Computed values

* Bi₈Se₃Te in P3m1, In-on-Bi substitution (site 6 of 8), site fraction 1/32: PET-OMat-S (machine-learned potential) (remark: doubtful: it includes the strain energy of another functional's geometry) substitution energy E_sub 0.7 eV
* GeSi in P2₁/m, Bi-on-Ge substitution (next to 3 Ge and 1 Si), biaxially strained by -1.2% in the (001) plane ({110} in cubic notation), substituted fraction 1/16: SevenNet-l3i5 (machine-learned potential) substitution energy E_sub 1.1 eV
* CdO₆Sn₅ in Pmm2, Sb-on-Sn substitution (site 2 of 3), site fraction 1/10: PBE+D3 substitution energy E_sub 0.7 eV
* HfMoN₂ in P6̄m2, B-on-N substitution, site fraction 1/18: GGA-PBEsol substitution energy E_sub 1.5 eV
* chalcopyrite N₂NaP, Sb-on-P substitution, site fraction 1/8: MACE-MPA-0 (machine-learned potential) substitution energy E_sub 3.9 eV
* MgO₂Zn in C2/m, Al-on-Zn substitution (site 1 of 2), site fraction 1/9: GGA-PBE substitution energy E_sub -1.7 eV
* GeSiO4 in C2221, P substituting for O (site 1 of 2), 1 in 16: SevenNet-l3i5 (machine-learned potential) substitution energy E_sub 4.9 eV
* Co₂Ni₂Si₅Zr₃ in Pmm2, Ru-on-Co substitution (next to 6 Si and 2 Zr), site fraction 1/4: GGA-PBE substitution energy E_sub 0.0 eV
* trigonal Te in P3121, I substituting for Te, 1 in 27: r²SCAN (remark: doubtful: it includes the strain energy of another functional's geometry) substitution energy E_sub 0.4 eV
* C₂HfMo in P3̄m1, Na-on-Hf substitution, site fraction 1/9: r²SCAN substitution energy E_sub 3.6 eV
* Ge₃N₈Si₃ in Pm, Ce-on-Si substitution (site 2 of 3), site fraction 1/6: LDA (remark: doubtful: it includes the strain energy of another functional's geometry) substitution energy E_sub 2.9 eV
* Pb₅SeTe₄ in Fmmm, Ag-on-Pb substitution (next to 4 Se and 2 Te), site fraction 1/15: GGA-PBE substitution energy E_sub 1.5 eV